At the DFT-r2SCAN level, monoclinic Ti3N2 (space group C2/m, No. 12) shows an E_form of -1.67 eV/atom.